Computed values

Within r²SCAN, 4H-Ge (+2% biaxial strain in the (0001) plane, other dimensions held) is found to have an energy relative to the unstrained cell of 10.88 meV/atom and a mean in-plane stress, positive in tension of 3.295 GPa.
Within MACE-MPA-0 (machine-learned potential), GeTiO₄ (space group P-3m1) (+2.25% uniaxial strain along [11-20]) is found to have an energy relative to the unstrained cell of 1.849 meV/atom and a uniaxial stress, positive in tension of 1.147 GPa.
Within SevenNet-0 (machine-learned potential), Li₂TaNbO₆ (space group R3) (+2.4% shear strain between [0001] and [1-100]) is found to have an energy relative to the unstrained cell of 0.356 meV/atom and a shear stress of 0.403 GPa.
Within rev-vdW-DF2, BN (space group Fmm2) (+4.5% biaxial strain in the (010) plane) is found to have an energy relative to the unstrained cell of 108.2 meV/atom and a mean in-plane stress, positive in tension of 38.67 GPa.
Within PET-MAD-S 1.6 (machine-learned potential), MoGeSi (space group Cmmm) (+2.4% uniaxial strain along [001]) is found to have an energy relative to the unstrained cell of 9.775 meV/atom and a uniaxial stress, positive in tension of 9.316 GPa.
HgZn₃S₃Se (space group P3m1) (+1% uniaxial strain along [1-100]) was studied in MACE-MPA-0 (machine-learned potential), where its energy relative to the unstrained cell equals 0.460 meV/atom and its uniaxial stress, positive in tension equals 0.652 GPa.
Within MACE-MPA-0 (machine-learned potential), Fe₄PtNi₃ (space group Cmmm) (+2% uniaxial strain along [010], other dimensions held) is found to have an energy relative to the unstrained cell of 4.250 meV/atom and a uniaxial stress, positive in tension of 5.466 GPa.
Ge₇Si (space group Pmm2) (+3% biaxial strain in the (100) plane, other dimensions held) was studied in DFT-LDA, where its energy relative to the unstrained cell equals 21.81 meV/atom and its mean in-plane stress, positive in tension equals 4.936 GPa.
SiC₄ (space group R3m) (+2% biaxial strain in the (0001) plane) was studied in MEAM (force field), where its energy relative to the unstrained cell equals 11.29 meV/atom and its mean in-plane stress, positive in tension equals 12.16 GPa.
SrCaCd₄Bi₄ (space group P2/m) (+3% biaxial strain in the (001) plane) was studied in GGA-PBEsol, where its energy relative to the unstrained cell equals 9.547 meV/atom and its mean in-plane stress, positive in tension equals 1.726 GPa.
Within DFT-LDA, ZnHgSeTe (space group Pmm2) (+1.5% biaxial strain in the (001) plane) is found to have an energy relative to the unstrained cell of 2.127 meV/atom and a mean in-plane stress, positive in tension of 0.814 GPa.
Within AM05, ZrSiO₄ (space group F-43m) (-1.5% biaxial strain in the (110) plane) is found to have an energy relative to the unstrained cell of 3.493 meV/atom and a mean in-plane stress, positive in tension of -1.552 GPa.
Within PET-MAD-S 1.6 (machine-learned potential), PbSnO₃ (space group Amm2) (+1.5% biaxial strain in the (010) plane) is found to have an energy relative to the unstrained cell of 4.897 meV/atom and a mean in-plane stress, positive in tension of 3.637 GPa.
GaInPSb (space group R3m) (-0.8% uniaxial strain along [0001]) was studied in PET-MAD-S 1.6 (machine-learned potential), where its energy relative to the unstrained cell equals 0.533 meV/atom and its uniaxial stress, positive in tension equals -0.798 GPa.
ZrWMo2N4 (space group P-3m1) (-0.5% biaxial strain in the (11-20) plane) was studied in GGA-PBE, where its energy relative to the unstrained cell equals 1.258 meV/atom and its mean in-plane stress, positive in tension equals -3.369 GPa.
Ge₂Sb₂SeTe₄ (space group Cm) (-3% biaxial strain in the (010) plane) was studied in MACE-MPA-0 (machine-learned potential), where its energy relative to the unstrained cell equals 6.499 meV/atom and its mean in-plane stress, positive in tension equals -1.165 GPa.
MnZn (space group Pm-3m) (+2% biaxial strain in the (110) plane, other dimensions held) was studied in r²SCAN (remark: doubtful), where its energy relative to the unstrained cell equals 8.752 meV/atom and its mean in-plane stress, positive in tension equals 4.461 GPa.
Te (space group Pm-3m) (+1% biaxial strain in the (001) plane) was studied in PET-MAD-S 1.6 (machine-learned potential), where its energy relative to the unstrained cell equals 1.981 meV/atom and its mean in-plane stress, positive in tension equals 0.950 GPa.
Within GGA-PBE, Mg₂TiSiO₆ (space group R3) (-1.6% biaxial strain in the (10-10) plane) is found to have an energy relative to the unstrained cell of 5.538 meV/atom and a mean in-plane stress, positive in tension of -5.460 GPa.
Within rev-vdW-DF2, Pb3SnO4 (space group Pm) (-1% biaxial strain in the (001) plane) is found to have an energy relative to the unstrained cell of 1.503 meV/atom and a mean in-plane stress, positive in tension of -1.039 GPa.
TaNbC₂ (space group Cm) (-1% uniaxial strain along [001]) was studied in PET-OMat-S (machine-learned potential), where its energy relative to the unstrained cell equals 1.310 meV/atom and its uniaxial stress, positive in tension equals -3.793 GPa.
In4BP5 (space group Cm) (+2% biaxial strain in the (001) plane, other dimensions held) was studied in PET-OMAD-S (machine-learned potential), where its energy relative to the unstrained cell equals 8.715 meV/atom and its mean in-plane stress, positive in tension equals 3.029 GPa.
Within MACE-MPA-0 (machine-learned potential), In2Ga3Al3N8 (space group Pm) (+2.25% shear strain between [001] and [010]) is found to have an energy relative to the unstrained cell of 1.318 meV/atom and a shear stress of 1.525 GPa.
An isolated sheet of As₂Te₃ (+0.75% uniaxial strain along a shortest lattice vector) was studied in PET-MAD-S 1.6+D3(BJ) (machine-learned potential), where its energy relative to the unstrained cell equals 0.233 meV/atom and its uniaxial stress, positive in tension equals 0.241 N/m.
Within GGA-PBEsol, Al₂SnO₅ (space group Cmcm) (+1.6% biaxial strain in the (001) plane) is found to have an energy relative to the unstrained cell of 4.942 meV/atom and a mean in-plane stress, positive in tension of 4.528 GPa.
A-type Y₂O₃ (space group P-3m1) (+4.5% shear strain between [11-20] and [0001]) was studied in GGA-PBEsol, where its energy relative to the unstrained cell equals 7.338 meV/atom and its shear stress equals 3.929 GPa.
Within PET-OMAD-S (machine-learned potential), Ba₄Hf₂ZrTiO₁₂ (space group I4mm) (-1% uniaxial strain along [100]) (remark: doubtful) is found to have an energy relative to the unstrained cell of 1.239 meV/atom and a uniaxial stress, positive in tension of -2.838 GPa.
Sc₃CoBC₃ (space group Cm) (+1.5% uniaxial strain along [100]) was studied in PET-OMat-S (machine-learned potential), where its energy relative to the unstrained cell equals 1.936 meV/atom and its uniaxial stress, positive in tension equals 3.601 GPa.
CuAu-ordered Ga2SbAs (space group P-4m2) (-1.6% biaxial strain in the (110) plane) was studied in GGA-PBE, where its energy relative to the unstrained cell equals 3.965 meV/atom and its mean in-plane stress, positive in tension equals -1.484 GPa.
CdZnSeTe (space group R3m) (-3.6% biaxial strain in the (10-10) plane) was studied in Stillinger-Weber (force field), where its energy relative to the unstrained cell equals 24.72 meV/atom and its mean in-plane stress, positive in tension equals -4.109 GPa.
Within GGA-PBEsol, ScGaP2O8 (space group P-4) (-2% biaxial strain in the (001) plane) is found to have an energy relative to the unstrained cell of 0.974 meV/atom and a mean in-plane stress, positive in tension of -0.477 GPa.
Within CHGNet 0.3.0 (machine-learned potential), PdNi₃ (space group P4/mmm) (-2.4% uniaxial strain along [110]) is found to have an energy relative to the unstrained cell of 2.321 meV/atom and a uniaxial stress, positive in tension of -2.421 GPa.